First-principles data

r2SCAN+rVV10 gives a freestanding (100)-oriented antipolar Pbca Hf0.5Zr0.5O2 thin film with a thickness of 6 cation layers (indices based on a 10.0 × 5.2 × 5.1 Å unit cell, layered Hf/Zr ordering, 1 adsorbed HCl per face, 27 Å² surface cell) (remark: not checked against measurements) a ⟨d_M–Cl⟩ for surface μ_2-Cl of 2.74 Å, an average q_Bader of surface Cl bound to 2 cations of -0.69 e, a ⟨d_M–O⟩ for surface μ_2-O of 1.94 Å, an average q_Bader of surface O bound to 2 cations of -1.17 e, a ⟨d_M–O⟩ for surface μ_4-O of 2.19 Å and an average q_Bader of surface O bound to 4 cations of -1.36 e.